Computed values

Crystal  Symmetry  System  Functional  Remark  ΔEf [eV]
Au2 Pt1 Y1  I-4m2  neutral Pt antisite on the Y site (PtY), 36-atom cell, μi = μi(pure element)  HSE06  doubtful: it includes the strain energy of another functional's geometry  3.37
B1 Na3 S3  C2/c  neutral Na vacancy (VNa) (site 1 of 2), 28-atom cell, μi = μi(pure element)  SevenNet-l3i5 (machine-learned potential)  -  2.34
Mo5 Nb3  Im-3m  neutral Nb vacancy (VNb), 32-site supercell, μ_Nb at the Nb-rich limit  PET-OMat-S (machine-learned potential)  -  4.27
Ba2 Se3  Cmc2₁  neutral Ba vacancy (VBa), 30-site supercell, μ_Se at the Se-rich limit  PBEsol  -  0.40
AgNCO  Cmcm  neutral Ag interstitial, 32-atom cell, from the pure elements  LDA  doubtful: it includes the strain energy of another functional's geometry  1.42
Ag1 Ca3 Pd2  P4/mmm  neutral Ca vacancy (VCa) (13-fold site), 24-atom cell, μi = μi(pure element)  MACE-MPA-0 (machine-learned potential)  -  2.01
Ge7 Si5  Pm  neutral Ge antisite on the Si site (GeSi) (site 1 of 5), 24-site supercell, μ_Ge at the Ge-rich limit  r2SCAN  -  0.01
Sc2HfPd3Ge3  Amm2  neutral Ge-on-Sc antisite, 36-atom cell, from the pure elements  BLYP  doubtful: it includes the strain energy of another functional's geometry  3.33
Bi2 Ge1 La6 Te3  C2/m  neutral Ge antisite on the Te site (GeTe) (site 2 of 2), 36-atom cell, μi = μi(pure element)  SevenNet-0 (machine-learned potential)  -  1.55
Cd1 Mg1 O3 Zn1  P-4m2  neutral Zn vacancy (VZn), 48-atom cell, μi = μi(pure element)  PBEsol  -  5.86
Ag14 Al1 Mg1  Amm2  neutral Ag vacancy (VAg) (site 4 of 7), 32-atom cell, μi = μi(pure element)  PBEsol  -  0.89
V2CSi  P63/mmc  neutral C-on-Si antisite, 32-atom cell, from the pure elements  PBEsol  -  2.96
Ta2PdSe6  C2/m  neutral Ta vacancy, 27-atom cell, from the pure elements  PET-OMat-S (machine-learned potential)  doubtful: it includes the strain energy of another functional's geometry  4.85
Rb2KNbO4  I-42m  neutral K-on-Rb antisite, 40-atom cell, from the pure elements  optB88-vdW  doubtful: it includes the strain energy of another functional's geometry  -0.09
Al1 Ba1 Zn2  R3m  neutral Ba vacancy (VBa), 32-atom cell, μi = μi(pure element)  WC  doubtful: it includes the strain energy of another functional's geometry  2.59
HfTiN  P3m1  neutral Ti interstitial, 27-atom cell, from the pure elements  PBEsol  -  3.75
Pb1 Se6 Sn5  C2/m  neutral Ar at an interstitial site (Arᵢ), 36-atom cell, μi = μi(pure element)  HSE06  doubtful: it includes the strain energy of another functional's geometry  2.49
In6GaAs6Sb  P1  neutral As interstitial, 28-atom cell, from the pure elements  HSE06  doubtful  2.87
Mn6 N1  C2/m  neutral C at an interstitial site (Cᵢ), 28-site supercell, μ_Mn at the Mn-rich limit  LDA  doubtful: it includes the strain energy of another functional's geometry  -0.16
Cd1 Na2 O4 Pb1  P2/m  neutral Na vacancy (VNa) (site 2 of 2), 32-atom cell, μi = μi(pure element)  r2SCAN+rVV10  doubtful: it includes the strain energy of another functional's geometry  4.17
Al1 Au3 Ba4  Pmm2  neutral Ba vacancy (VBa) (site 4 of 4), 32-atom cell, μi = μi(pure element)  PBEsol  -  1.87
In2 Pd1 Rh3 Y2  P3m1  neutral Pd antisite on the Y site (PdY) (next to 6 In, 1 Pd and 7 Rh), 32-atom cell, μi = μi(pure element)  HSE06  doubtful: it includes the strain energy of another functional's geometry  2.69
Fe4 Ga1 Sc1  F-43m  neutral Sc vacancy (VSc), 24-atom cell, μi = μi(pure element)  BEEF-vdW  doubtful: it includes the strain energy of another functional's geometry  3.74
Cd8Se3Te5  Cm  neutral Te vacancy (site 1 of 3), 32-atom cell, from the pure elements  PBEsol  -  2.28
ordered Ta₀.₅Nb₀.₅W₃  Cmmm  neutral C at an interstitial site (Cᵢ), 32-atom cell, μi = μi(pure element)  PBEsol  -  1.16
Cd2 Mg1 S6 Zn3  Cm  neutral Zn antisite on the Cd site (ZnCd) (site 1 of 2), 36-atom cell, μi = μi(pure element)  PBEsol  -  -0.41
CsLaPbF6  P3  neutral Li interstitial, 27-atom cell, from the pure elements  PBEsol  -  0.09
Br4 In1 K2 Na1  P2/m  neutral K vacancy (VK) (site 2 of 2), 32-atom cell, μi = μi(pure element)  LDA  doubtful: it includes the strain energy of another functional's geometry  3.76
S7 Ta1 Te1 W3  P3m1  neutral native S interstitial (Sᵢ), 36-atom cell, μi = μi(pure element)  BEEF-vdW  doubtful: it includes the strain energy of another functional's geometry  0.46
As2 Au1 Cu1 K4  C2/m  neutral Cu vacancy (VCu), 32-atom cell, μi = μi(pure element)  PBEsol  -  0.86
Cu1 Ga1 Pd6  P4/mmm  neutral N at an interstitial site (Nᵢ), 32-atom cell, μi = μi(pure element)  PET-OMAD-S (machine-learned potential)  -  1.59
Cd2 Mg1 Te3  P2₁  neutral Cd vacancy (VCd) (site 1 of 2), 24-atom cell, μi = μi(pure element)  r2SCAN  -  3.18